Computed values

Na2LiIrO4 (P2/m), for T = 300 K
functional: DFT (r2SCAN)
κ_L ∥ a (within one 100 nm grain): 3.0 W m-1 K-1
lattice thermal conductivity along the b axis within a single 100 nm grain: 11 W m-1 K-1
single-grain lattice thermal conductivity κ_l (c axis, 100 nm grain): 3.3 W m-1 K-1

Y5Ge2O12 (C2/m)
functional: DFT (r2SCAN)
remark: without LO-TO splitting
maximum zone-center phonon frequency (no LO-TO splitting): 681 cm-1

ordered Hf0.875Zr0.125O2 (I-4m2), p-type conduction
functional: HSE06 with spin–orbit coupling
thermoelectric power at room temperature and a carrier density of 1e+18 cm⁻³: 750 μV/K
thermoelectric power at room temperature and a carrier density of 1e+19 cm⁻³: 552 μV/K
thermoelectric power at room temperature and a carrier density of 1e+20 cm⁻³: 358 μV/K
thermoelectric power at room temperature and a carrier density of 1e+21 cm⁻³: 184 μV/K

AgGe2As3 (Cc)
functional: r2SCAN with spin–orbit coupling
remark: The undoped crystal's own electrons and holes change the coefficient by 10 μV/K or more up to 10²⁰ per cm³ at 300 K, up to 10²⁰ at 600 K and up to 10²¹ at 900 K, and the second set's often at heavier doping and lower temperature too. Those values, of which some even have their sign reversed, hang on the overlap, and on giving electrons and holes the same relaxation time. r2SCAN can close a real gap. HSE06 gives these bands no gap
intrinsic S at room temperature (DOS scattering model): -29 μV/K
intrinsic S at T = 600 K (DOS scattering model): -34 μV/K
intrinsic S at T = 900 K (DOS scattering model): -36 μV/K

HfTi3N4 (Pm-3m)
functional: DFT (r2SCAN)
superconducting pairing gap: 2.2 meV
relative spread of SC gap values: 34 %
superconducting London penetration depth: 35 nm
coherence length: 37 nm
phonon-enhanced Sommerfeld coefficient: 15 mJ/(K² mol of formula units)
Fermi-level density of states g(E_F) summed over spin: 0.42 per eV per atom

Mg2TiSnO6 (R3), for T = 600 K
functional: DFT (r2SCAN)
third-order anharmonic force in classically sampled thermal configurations as a percent of the harmonic force: 20
percentage contribution of four-phonon processes to the scattering of heat-carrying phonons: 6
100 × κ_C/(κ_P + κ_C): 15

AgInHfS4 (Imma), p-type conduction
functional: r2SCAN with spin–orbit coupling
remark: The undoped crystal's own electrons and holes change the coefficient by 10 μV/K or more up to 10¹⁸ per cm³ at 900 K, and the second set's often at heavier doping and lower temperature too. Those values hang on the gap, and on giving electrons and holes the same relaxation time. r2SCAN usually makes a gap too narrow. HSE06 gives these bands a gap of 1.55 eV
thermoelectric power at 600 K and a carrier density of 1e+18 cm⁻³: 708 μV/K
thermoelectric power at 600 K and a carrier density of 1e+19 cm⁻³: 511 μV/K
thermoelectric power at 600 K and a carrier density of 1e+20 cm⁻³: 320 μV/K
thermoelectric power at 600 K and a carrier density of 1e+21 cm⁻³: 148 μV/K

Sr5Al2As6 (Pbam)
functional: r2SCAN+rVV10
highest phonon frequency ω_max: 351 cm-1
average phonon wavenumber: 150 cm-1
Debye temperature from the mean phonon frequency: 288 K
max. phononic bandgap width: 30 cm-1
E_ZPE: 27.9 meV per atom
gravimetric heat capacity at constant volume (298 K): 0.327 kJ/(kg K)

Bi2Te2S (R3m)
functional: r2SCAN+rVV10
remark: without LO-TO splitting
maximum zone-center phonon frequency (no LO-TO splitting): 208 cm-1

EuIr4In2Ge4 (I-42m)
functional: PBEsol+U
low-frequency dielectric constant: 38.4

MgGeF6 (R-3), p-type conduction
functional: r2SCAN with spin–orbit coupling
remark: The holes are so heavy that they may hop rather than move in bands, which the calculation assumes
thermoelectric power at room temperature and a carrier density of 1e+18 cm⁻³: 868 μV/K
thermoelectric power at room temperature and a carrier density of 1e+19 cm⁻³: 670 μV/K
thermoelectric power at room temperature and a carrier density of 1e+20 cm⁻³: 472 μV/K
thermoelectric power at room temperature and a carrier density of 1e+21 cm⁻³: 276 μV/K

Au3InTiTe4 (P-43m)
functional: r2SCAN+rVV10 and r2SCAN
ν of the strongest IR band: 103 cm-1
maximum IR mode intensity: 255 km/mol
sum of IR intensities: 667 km/mol
maximum polar-mode LO frequency ω_LO: 264 cm-1